First-principles data

formula	space group	system	method	remark	result
La1 O6 Ru1 Sr2	No. 148	Sc substituting for La, sublattice concentration 1/4	r2SCAN+D3(BJ)	not the ground state	calculated width of the largest electronic gap close to E_F 0.689 eV; calculated E_LUMO − E_HOMO 0.689 eV
FeSi-type RuSi	P213	neutral Si-on-Ru antisite, 32-atom cell	PW91	-	calculated E_LUMO − E_HOMO 0.000 eV
BaSc2B2O7	R32	-	PBEsol	-	calculated band-gap energy 4.27 eV
Al1 Ga3 P4	No. 215	Ni substituting for Ga, sublattice concentration 1/12	r2SCAN+rVV10	-	ΔE_sub 1.91 eV
Fe1 S2 Se2 Ti2	No. 12	-	PBE	-	DOS at E_F 0.525 states/eV per atom
α-quartz-type GaAsO4	-	-	HSE06	-	calculated band-gap energy 5.40 eV
In1 N2 Sc1(11-20)	No. 166	8.1-Å-thick slab	PBEsol	-	surface energy per unit area 2.27 J m⁻²
Nb2CAs MAX phase	-	neutral Nb-site vacancy, cell size N_atoms = 32	r2SCAN+rVV10	-	DOS near E_F (about ±0.4 eV) 0.277 states/eV per atom
LiGaS2	I-42d	(110) surface, 8.0 Å film	PBE	-	surface energy per unit area 0.48 J m⁻²
arsenopyrite-type RuSbTe(001)	No. 14	12.1-Å-thick slab	HSE06	-	work function φ 4.93 eV
L12 MnPt3(111)	No. 221	15.6-Å-thick slab	PBEsol	-	largest on-site spin moment 3.914 μ_B
Al3 Hf3 Nb2	No. 193	Sc substituting for Nb, 12.5% Sc doping	rev-vdW-DF2	-	DOS near E_F (about ±0.4 eV) 0.772 states/eV per atom
Mo2 Se8 Ta1 W1	-	2D slab	rVV10	-	work function φ 5.49 eV
Ag3 Au1 Cs4 O4	No. 42	-	PBE+D3(BJ)	doubtful	direction-averaged hole mass m_h (harmonic mean) 2.722 m0
Co2 Ni1 Si6	No. 71	-	WC	-	calculated band-gap energy 0.00 eV
NiCu5	C2/m	-	PBEsol	-	DOS near E_F (about ±0.2 eV) 0.445 states/eV per atom
Hg3 Se1 Te2(11-20)	No. 156	4.5-Å-thick slab	HSE06	-	E_vac − E_CBM 3.61 eV
Cu1 P2 Y1 Zn1	No. 156	neutral P-site vacancy (next to 1 Cu and 3 Zn), cell size N_atoms = 30	PBE0	-	calculated E_LUMO − E_HOMO 0.000 eV; total magnetization of the cell 1 μ_B; largest on-site spin moment 0.088 μ_B
Al1 Hf2 N3 Ti2	No. 194	-	SevenNet-l3i5 (machine-learned potential)	-	Hill shear modulus 89.17 GPa; E_Hill 230.6 GPa; elastic stiffness constant C11 308.5 GPa; elastic stiffness constant C12 131.6 GPa; elastic stiffness constant C13 119.3 GPa; elastic stiffness constant C33 315.6 GPa
Al1 As1 Ga1 N1	No. 160	-	MACE-MPA-0 (machine-learned potential)	-	average volume per atom 16.8 Å^3/atom
Pt4 S7 Se1	-	neutral S-site vacancy (site 3 of 3) in a sheet, cell size N_atoms = 36	HSE06	-	calculated width of the largest electronic gap close to E_F 1.225 eV; calculated E_LUMO − E_HOMO 1.225 eV
Cu1 S1 Sc1 Te1	No. 25	Ti substituting for Sc, sublattice concentration 1/8	r²SCAN	-	total magnetization of the cell 1 μ_B; largest on-site spin moment 0.803 μ_B
In1 Li1 O1	No. 123	Pb substituting for In, sublattice concentration 1/8	PBE	-	DOS near E_F (about ±0.4 eV) 0.155 states/eV per atom
Ge2 S1 Se1	No. 26	2D slab, 4 layers thick	rev-vdW-DF2	-	mean NN distance 2.488 Å; height difference Δz between the highest and lowest atoms 18.80 Å; average interlayer spacing 5.390 Å